1. Sr2Mn2NiSb4 (P4mm): PBE formation enthalpy -0.5 eV atom⁻¹